Calculated properties

Crystal  System  Theory  Remark  Result
reaction Ni(cyclo[CCHCHCHCH])(CH2CHCH2)* → Ni(CH2CHCH2)* + cyclo[CCHCHCHCH]* on Ni/Si-terminated NiSi(010) (axes b < a < c)  -  harmonic transition-state theory on optB88-vdW//rev-vdW-DF2  the same calculation in rev-vdW-DF2 missed its lab check on barriers  log10 of the reverse reaction rate per site in s⁻¹ at unit coverages and 300 °C 2.7
La₂Si₂O₇ with an amorphous structure  one Ar atom, at the minimum-energy site of one simulation cell, centre 2.51 Å from the closest atom of the guest-free glass, closest contact Ar···O = 2.65 Å  r²SCAN+rVV10  not checked against measurements; a learned potential made the glass  E(host + dissolved gas) − E(host) − E(free gas) 0.64 eV; ZPE term in the dissolution energy 0.03 eV
chd adsorbed on Rh(111) precovered with 1.9 (MeCp) per nm²  1.57 nm² cell, chd: 1,3-cyclohexadiene  rev-vdW-DF2  this method missed its lab check on clean surfaces; the clean surface's cell may differ in width  shift in adsorption energy vs. the clean surface (positive if weaker) 0.25 eV
rhombohedral bismuth(III) telluride  Si atom occupying a Te lattice site, site 6c, coordination 3 Bi + 2 Te, d_mean = 3.36 Å  DD-RSH-CAM  a further charge may be stable; this method missed its lab check  lowest stable defect charge state -2 e
monoclinic hafnium dioxide  Ba atom occupying a Hf lattice site neighboring a N atom occupying an O lattice site, charge +2, spin 1/2, on the O site with 3 Hf at a mean 2.08 Å, about C1 symmetry, nucleus: O with 3 Hf at 2.06 to 2.10 Å, 2.53 Å from the atom with the most spin  HSE06  -  ¹⁷O A-tensor eigenvalue of smallest magnitude -1.66 MHz; ¹⁷O A-tensor eigenvalue of intermediate magnitude -1.89 MHz; largest-magnitude principal value of the ¹⁷O hyperfine tensor -14.9 MHz; core spin-polarisation contribution to A_iso(¹⁷O) 3.37 MHz
the reaction HF* → F* + H* on Si-terminated MnP-type RhSi(011) (axes b < a < c) precovered with 10.1 F per nm²  1.58 nm² cell  harmonic transition-state theory on optB88-vdW//rev-vdW-DF2  the same calculation in rev-vdW-DF2 missed its lab check on clean surfaces' barriers; the layer has a lower arrangement that the search missed; the surface itself rearranges; counts from the reactant's rearranged layer; the top may be too high, as its layer is in a higher form than the reactant's; may include a further rebuilding of the surface; any barrier to entering the layer is left out  log10 of the reactive sticking probability at 300 °C, assuming no blocking by the layer -2.5
single Nb atom adsorbed on monolayer 1T-SnS₂  -  HSE06//r²SCAN+rVV10  the same calculation in r2SCAN+rVV10 missed its lab check on barriers  lowest hopping diffusion barrier 1.147 eV
α-germanium  substitutional Al impurity neighboring a substitutional Ga impurity, net spin moment: 1 μB for charge -1, 0 μB for charge -2  DD-r²SCAN  the pair isn't bound at some charges  generalised configuration coordinate offset ΔQ between the -1 and -2 charge states 1.79 amu^½ Å; largest single-atom relaxation between charge states -1 and -2 0.10 Å
amorphous In-Ga-Zn-O (In:Ga:Zn = 10:1:1)  In atom (bonded to 5 O; to 6 O without the defect; 3.99 Å from the defect) at an O vacancy (charge +2; the missing O was bonded to 4 In; nearest metals In at 2.3 Å, In at 2.5 Å, In at 2.5 Å, In at 3.1 Å and In at 3.6 Å)  HSE06 on r²SCAN geometries  such values missed their lab check, which had only other elements; a learned potential made the glass  nuclear quadrupole interaction constant C_Q(¹¹⁵In) 328 MHz
h-BN monolayer (free-standing) with a four-atom hole from one N and its three neighbours, 6 rim atoms each holding one H, plus one Br atom  -  r²SCAN+rVV10  the atom probably desorbs more easily than it passes  ZPE correction to the penetration barrier, from the adsorbed state 0.01 eV
AsGaIn≡As• near Al₂O₃ on As-terminated In₀.₅Ga₀.₅As(001)  1.4 Å into the In0.5Ga0.5As from interface 2, the lower As-terminated (001) face of In0.5Ga0.5As against Al2O3, total charge 0, reaction: among the atoms of As-H + HF, a step that breaks As-H, As-H and Al-F and forms As-F and H-H  r²SCAN+rVV10  one path at one site in one model; the end is hardly a minimum; not checked against measurements  product-state energy referenced to the isolated neutral passivated defect and gaseous HF 0.29 eV
polar orthorhombic (Pca21) ZrO2 with N on 3.12% of the anion sites and Cl on 3.12% of the anion sites  stress-free, Zr32O60N2Cl2 cell, uniform polarization reversal through the tetragonal structure  LDA  the same calculation in r2SCAN+rVV10 missed its lab check; real films switch at far lower fields  forward intrinsic coercive field (maximum-slope estimate from the switching path) 11.0 MV/cm; E_c (intrinsic, max. path slope, backward) 10.0 MV/cm
ScBr₃ adsorbed on the mixed aluminum/scandium-terminated (111) face of Al₃Sc already covered with 10.3 hydrogen atoms per square nanometer  surface cell area 1.16 nm²  optB88-vdW//rev-vdW-DF2  the same calculation in rev-vdW-DF2 missed its lab check on clean surfaces  E_ads (negative if bound) -2.79 eV; shift in adsorption energy vs. the clean surface (positive if weaker) 0.50 eV
gas-phase ion-pair formation e⁻ + GaF3(NCMe) → GaF2(NCMe)⁺ + F⁻ + e⁻  NCMe: acetonitrile  CCSD(T)//ωB97X-D3(BJ)  not checked against measurements  0 K thermochemical threshold energy 9.14 eV
organosilicate glass (SiCOH) with one methyl group to three Si (modelled as Si30C10O55H30)  reaction Si-CH3 + CH3OH → Si-OCH3 + CH4 of one molecule with one Si-CH3 bond, at one 1.83 Å bond picked as typical, with the attacked Si bonded to O at 1.61, O at 1.62, O at 1.64 and C at 1.83 Å, and the leaving C to 3 H and 1 Si at angles of 110°, 111° and 112° to the bond  rev-vdW-DF2 on r²SCAN+rVV10 geometries  the same calculation in r2SCAN+rVV10 missed its lab check on reaction energies; the glass is a bond-switching model  ΔE_r (free gas + empty glass → reacted glass + free gaseous byproduct, < 0 if favorable) -1.16 eV
clean gold (111) surface  ordered monolayer of the phosphonic acid C6H6F9O3P (R-PO(OH)2 → RPO3H* + ½ H2, R = 1H,1H,2H,2H-perfluorohexyl), 1-molecule cell, 2.29 molecules/nm²  optB88-vdW on rev-vdW-DF2 geometries  not checked against measurements; without the herringbone reconstruction  grafting energy per molecule from the vapour onto the ungrafted surface (favourable when negative) -1.14 eV
Sb_3 cluster on monolayer MoSe₂  most stable structure that is 3D or stands on the surface  r²SCAN+rVV10  -  shortest intracluster Sb–Sb distance 2.64 Å; shortest bond length to surface Se 2.69 Å; Bader net charge on the supported cluster (positive = electron-deficient) 0.13 e; cluster-projected net spin moment, Hirshfeld scheme 0.6 Bohr magnetons; metal–support adhesion energy of the whole cluster, with the free cluster held in its adsorbed shape (positive if bound) 0.73 eV
amorphous oxide of In and Zn in the atomic ratio 1:1  In atom (bonded to 5 O and 1 H; to 5 O without the defect; 1.92 Å from the defect) at interstitial H (charge -1; as H on metal; nearest metals Zn at 1.7 Å, In at 1.9 Å, Zn at 2.9 Å, Zn at 3.3 Å and Zn at 3.4 Å)  r2SCAN  not checked against measurements; a learned potential made the glass; usually not the lowest form at this charge; includes a lasting rearrangement of the glass; without the cell's charged background, about 0.2 eV higher per unit of positive charge; with the core hole its sign may differ  In 1s BE shift (initial state only) vs. mean In BE of the defect-free film 0.15 eV; initial-state indium 1s core-electron binding energy minus that of the same atom without the defect -0.09 eV
gas-phase silylation reaction V(N(CH₃)₂)4 + SiH₄ → V(N(CH₃)₂)3(SiH₃) + HN(CH₃)₂  -  r²SCAN-D4//ωB97X-D3(BJ)  not checked against measurements  ΔH_rxn at 298 K 84.0 kJ/mol
2H-aluminium nitride  O atom occupying a N lattice site neighboring a S atom occupying a N lattice site, charge +1, spin 1/2, about C1 symmetry, nucleus: Al with 2 N at 1.86 to 1.87 Å, 1 O at 1.97 Å and 1 S at 2.28 Å, with the most spin  PBEsol on HSE06 geometries  this charge is never the stable one; the isotropic part lacks core polarization  isotropic hyperfine parameter a for ²⁷Al 390 MHz; axial part b of the aluminum-27 hyperfine interaction (A∥ = A_iso + 2b) 26.1 MHz
single Cr atom on a free-standing 1H-MoS₂ sheet one layer thick, with one S vacancy on its upper face, stretched 4% biaxially  -  HSE06+rVV10 on r²SCAN+rVV10 geometries  the same calculation in r2SCAN+rVV10 missed its lab check; the top is a crossing of two electronic states  E_TS (through-sheet penetration, free atom = 0) -0.15 eV; saddle-point energy for permeation through the sheet, relative to an adatom on the pristine sheet 1.73 eV
reaction Co(EtCp)2* → Co(cyclo[C(CHCH3)CHCHCHCH])(EtCp)* + H* on Si-terminated CoSi2(111) precovered with 4.7 I per nm²  surface cell area 1.49 nm²  r²SCAN+rVV10//rev-vdW-DF2  the same calculation in rev-vdW-DF2 missed its lab check on clean surfaces' barriers; includes a transfer of charge that depends on the cell, and is probably overstated  E_TS − E_IS, with the adsorbed reactant as initial state 1.15 eV
amorphous oxide of Ga and Zn in the atomic ratio 2:1  O atom (neighbours Ga at 1.82 Å (which has 4 O), Ga at 1.92 Å (5 O), Ga at 1.94 Å (4 O); 2.7 Å from the defect) at an O vacancy (charge 0; the missing O was bonded to 2 Ga and 1 Zn; nearest metals Zn at 1.5 Å, Ga at 1.6 Å, Ga at 1.8 Å, Ga at 3.1 Å and Ga at 3.3 Å)  r²SCAN with a full core hole  such values missed their lab check; a learned potential made the glass  oxygen K-edge absorption threshold shift ΔE relative to the same atom in the absence of the defect -0.45 eV; O K-edge absorption centroid shift relative to the same atom without the defect 0.05 eV
In interstitial near the amorphous HfO₂/amorphous InGaZn₄O₇ interface  distance to interface 1 = 0.4 Å, in a-HfO₂, CN(O) = 4 at q = +3, CN(O) = 3 at q = +1  TASK  one site in one model; a metastable level in HSE06; includes a wider rearrangement of the stack; the defect moves or rebonds away from this site; not converged with the cell's size; the same calculation in HSE06 missed its lab check  thermodynamic transition level ε(+2/+1) relative to the valence band maximum of amorphous InGaZn₄O₇ 2.18 eV